DFT results

With PBE+D3(BJ), we obtain for a neutral vacancy on the molybdenum sublattice (V_Mo) in TaMoS4 (space group P-6m2) (simulation box of 24 atoms) a density of states N(E) averaged over approximately EF ± 0.4 eV of 0.684 states/eV per atom.

With DFT-PBEsol, we obtain for PdNiSi4 (space group R-3m) a density of states N(E) averaged over approximately EF ± 0.4 eV of 0.319 states/eV per atom.